{"formula": "C23H28N2O5", "sg": "C2", "xc": "r2SCAN+rVV10", "principal component of the electric field gradient at the nitrogen site [×10²¹ V/m²]": -9.74, "asymmetry parameter of the electric field gradient at N": 0.24, "magnitude of e²qQ/h at the N site [MHz]": 4.81, "frequency of the uppermost N NQR line [MHz]": 3.90}
{"formula": "Ga1 Ir4 Si3 Zr2", "sg": "P-4m2, no. 115", "xc": "DFT (r2SCAN)", "N(EF) with SOC [per eV per atom]": 0.50}